trigonal Al$_3$Cu$_2$Ta$_3$ (P3m1), (11-20) slab, d$_{slab}$ = 10.9 Å; HSE06; calculated band-gap energy 0.00 eV
orthorhombic Zr$_6$C$_2$O (Pnnm); LDA; DOS within ~0.4 eV of E$_F$ 0.777 states/eV per atom
orthorhombic CuPd$_3$Fe (Cmcm), (100) slab, d$_{slab}$ = 7.8 Å; HISS (remark: doubtful: it includes the strain energy of another functional's geometry); surface energy per unit area 1.44 J m-2
monoclinic VTiNb$_2$S$_5$O$_3$ (Cm); r2SCAN; calculated density 3.974 g/cm^3; mean nearest-neighbor separation 2.066 angstrom; length of lattice vector a 7.367 angstrom; cell length b 8.338 angstrom; cell parameter along the c axis 6.717 angstrom; angle β between the conventional lattice vectors a and c 93.32 degrees
monoclinic Sn$_3$In$_8$ (C2/m), (110) slab, d$_{slab}$ = 8.7 Å; PBEsol; surface energy per unit area 0.45 J m-2
Mo4GaGeC2 (P-6m2), (11-20) surface, 7.7 Å film; r2SCAN; workfunction 4.26 eV
tetragonal RhIr$_2$Nb (P4/mmm), Ta$_{Nb}$, Ta doping level: 25%; r2SCAN; length of lattice vector a 3.895 angstrom; cell parameter along the c axis 3.873 angstrom; average distance from the dopant site to its 12 nearest neighbors 2.749 angstrom; atomic volume change ΔΩ/Ω$_0$ -0.037 %
hexagonal Cu$_2$V (P6/mmm), (10-11) slab, d$_{slab}$ = 10.0 Å; PBEsol; surface energy per unit area 2.25 J m-2
tetragonal Cr$_2$WTiN$_2$ (P4mm), (110) slab, d$_{slab}$ = 4.1 Å; HSE12+SOC (remark: doubtful: it includes the strain energy of another functional's geometry); surface energy per unit area 2.24 J m-2
monoclinic Al$_3$GaIn$_3$N$_7$ (Cm), Cd$_{In}$ (site 1 of 3), 1 in every 6 substituted; r2SCAN (remark: doubtful: the moment doesn't fit the electron count, so bands are partly filled on this k-mesh); total spin magnetic moment of the cell 0.507 μB; largest local spin magnetic moment μ$_{spin}$ 0.254 μB
monoclinic Zn$_2$IrY$_8$ (C2/m), (100) slab, d$_{slab}$ = 8.4 Å; vdW-DF3-opt1; DOS within ~0.2 eV of E$_F$ 1.284 states/eV per atom
orthorhombic GaFe$_5$ (Cmmm); r2SCAN+SOC; total magnetic moment per atom 2.17 μB/atom
trigonal MgSr$_2$S$_3$ (P-3m1), (10-10) slab, d$_{slab}$ = 7.0 Å; HISS; calculated smallest valence-to-conduction band gap at the same k-point 3.587 eV
trigonal Ga$_2$InP$_3$ (P3m1), Si$_{Ga}$ (site 3 of 4), 1 in every 12 substituted; MS1; calculated energy gap between occupied and unoccupied states 0.000 eV
Hf6Si2P (P31m); r2SCAN; length of lattice vector a 7.206 angstrom; cell parameter along the c axis 3.692 angstrom
monoclinic ordered GaSe$_{0.75}$S$_{0.25}$ (C2/m), two-dimensional crystal, 1-layer; r2SCAN-L; effective mass of electrons 0.25 m_0
orthorhombic Li$_2$SO$_4$ (Cmcm), N$_{O}$ (2-fold site), 1 in every 24 substituted; r2SCAN+rVV10; total spin magnetic moment of the cell 1 μB; largest local spin magnetic moment μ$_{spin}$ 0.527 μB
cubic SnCu$_4$Ag (F-43m), In$_{Sn}$, 1 in every 4 substituted; PBEsol; DOS within ~0.4 eV of E$_F$ 0.369 states/eV per atom
trigonal LiGeBiTe$_3$ (P3m1), (11-20) slab, d$_{slab}$ = 6.4 Å; HSE06; calculated smallest valence-to-conduction band gap at the same k-point 1.141 eV
hexagonal Cu$_4$ScLa (P6/mmm); PBEsol; DOS within ~0.4 eV of E$_F$ 0.686 states/eV per atom
tetragonal NiPd$_3$Se$_4$ (P4$_2$/m); r2SCAN; length of lattice vector a 6.718 angstrom; cell parameter along the c axis 6.878 angstrom
monoclinic ordered Zr$_{0.75}$Ti$_{1.25}$Si (Pm); PET-OMat-S (machine-learned potential); compression modulus 130 GPa
CaMgLa4Zn6 (I4/mmm); vdW-DF3-opt2; mean atomic volume 24.1 Å3/atom
monoclinic Si$_7$C$_3$ (Cm), Sb$_{Si}$ (site 4 of 7), 1 in every 21 substituted; PBEsol; DOS within ~0.4 eV of E$_F$ 0.146 states/eV per atom